Task: estimate the PBE+rVV10L result for neutral sulfur on the molybdenum site (site 3 of 3) in ReMo₃S₈ (Pmm2, no. 25) (24-atom cell, from the pure elements) (remark: doubtful: it includes the strain energy of another functional's geometry).
Answer: formation energy 5.9 eV

Q: What does PBEsol give for a neutral gallium vacancy defect (site 3 of 3) in AlGa₃O₆ (R3, no. 146) (40-atom cell, from the pure elements)?
A: The formation energy is 9.3 eV.

Task: estimate the PBE result for a neutral cadmium vacancy defect in Zn₃CdS₄ (P3m1, no. 156) (32-atom cell, from the pure elements) (remark: doubtful: it includes the strain energy of another functional's geometry).
Answer: formation energy 2.9 eV

Task: estimate the PBEsol result for a neutral Ga vacancy (site 1 of 4) in Ga4AlAs5 (R3m) (40-atom cell, from the pure elements) (remark: doubtful).
Answer: formation energy 3.2 eV

Task: estimate the r2SCAN result for a neutral Cu interstitial in Zr3N4 (I41/amd) (28-atom cell, N-rich).
Answer: formation energy 2.7 eV

Q: What does PBE give for a neutral ruthenium vacancy defect in rutile RuO₂ (24-atom cell, Ru-rich)?
A: The formation energy is 2.6 eV.

Q: What does PBE give for a neutral sulfur vacancy defect (site 3 of 3) in Zn₅S₃SeTe (Cm, no. 8) (30-atom cell, from the pure elements)?
A: The formation energy is 3.4 eV.

Q: What does r2SCAN+D3(BJ) give for a neutral sulfur vacancy defect in Mo₄SSe₄Te₃ (P3m1, no. 156) (48-atom cell, from the pure elements)?
A: The formation energy is 3.7 eV.

Q: What does PET-OMat-S (machine-learned potential) give for a neutral iron vacancy defect in FeNbB (P31m, no. 157) (27-atom cell, from the pure elements)?
A: The formation energy is 2.1 eV.

Q: What does PBE give for a neutral indium vacancy defect in GaInO₃ (R32, no. 155) (40-atom cell, from the pure elements)?
A: The formation energy is 7.4 eV.

Task: estimate the PBE result for a neutral tantalum vacancy defect in TaSi₂ (Fddd, no. 70) (36-atom cell, Ta-rich).
Answer: formation energy 3.1 eV

Q: What does PBE give for a neutral tellurium vacancy defect in MoHfS₃Te (P3m1, no. 156) (24-atom cell, from the pure elements) (remark: doubtful: it includes the strain energy of another functional's geometry)?
A: The formation energy is 2.2 eV.

Q: What does PBE+D4 give for neutral copper on the aluminum site in θ-CuAl₂ (I4/mcm, no. 140) (24-atom cell, Al-rich) (remark: doubtful: it includes the strain energy of another functional's geometry)?
A: The formation energy is 0.9 eV.

Task: estimate the PET-OMat-S+D3(BJ) (machine-learned potential) result for the neutral selenium self-interstitial in Ga₃InSe₄ (P3m1, no. 156) (32-atom cell, from the pure elements).
Answer: formation energy 0.5 eV

Q: What does vdW-DF-C09 give for the neutral gallium self-interstitial in AlGaP₂ (P3m1, no. 156) (36-atom cell, from the pure elements) (remark: doubtful: it includes the strain energy of another functional's geometry)?
A: The formation energy is 2.8 eV.

Task: estimate the PET-OMat-S (machine-learned potential) result for a neutral germanium vacancy defect (site 1 of 2) in YGe₂InTe₅ (P3m1, no. 156) (36-atom cell, from the pure elements) (remark: doubtful: it includes the strain energy of another functional's geometry).
Answer: formation energy 0.5 eV

Task: estimate the LDA result for neutral antimony on the arsenic site (site 1 of 2) in Mg₆As₂BiSb (C2, no. 5) (30-atom cell, from the pure elements) (remark: doubtful: it includes the strain energy of another functional's geometry).
Answer: formation energy 0.5 eV

Task: estimate the PET-OMat-S+D3(BJ) (machine-learned potential) result for a neutral selenium vacancy defect in Ga₂TeSe (P6₃mc, no. 186) (32-atom cell, from the pure elements).
Answer: formation energy 3.0 eV

Task: estimate the PET-OMat-S (machine-learned potential) result for neutral hafnium on the zirconium site in ZrHfO₄ (P2₁, no. 4) (24-atom cell, from the pure elements).
Answer: formation energy -0.3 eV

Q: What does rev-vdW-DF2 give for a neutral silicon vacancy defect (site 6 of 7) in GeSi₇C₄ (P3m1, no. 156) (36-atom cell, from the pure elements) (remark: doubtful)?
A: The formation energy is -2.0 eV.

Q: What does r2SCAN give for a neutral phosphorus vacancy defect in rock salt ScP (Fm3̄m, no. 225) (32-atom cell, Sc-rich) (remark: doubtful: it includes the strain energy of another functional's geometry)?
A: The formation energy is -0.2 eV.

Q: What does PET-MAD-S 1.6 (machine-learned potential) give for neutral tellurium on the antimony site in trigonal Ge₂Sb₂Te₅ (36-atom cell, from the pure elements) (remark: doubtful: it includes the strain energy of another functional's geometry)?
A: The formation energy is 1.0 eV.

Task: estimate the PBE result for a neutral oxygen vacancy defect (site 3 of 3) in Sn₃GeO₈ (Cmmm, no. 65) (24-atom cell, from the pure elements).
Answer: formation energy 3.4 eV

Q: What does BLYP give for a neutral N vacancy (site 2 of 4) in Ge3N4 (P31c) (28-atom cell, N-rich) (remark: doubtful: it includes the strain energy of another functional's geometry)?
A: The formation energy is 2.1 eV.